{"formula": "Si-site-doped SiGe (F-43m) with 3.7×10²⁰ V atoms per cm³ (1.56% of that sublattice)", "case": "chemically ordered alloy, periodic neutral impurities, r2SCAN lattice of the undoped host, spin-orbit coupling neglected", "xc": "TASK on r²SCAN geometries", "remark": "not checked against measurements", "V d-band center (majority spin, in the conduction band) relative to the valence band maximum [eV]": 1.37, "Ed,min − EV for the majority-spin V d level in the conduction band [eV]": 1.09, "top of the V d level for majority spin inside the conduction band, VBM-referenced [eV]": 1.61, "fractional occupation of the majority-spin V d level in the CB [%]": 0.0, "percentage of the majority-spin V d level in the conduction band residing on V [%]": 48}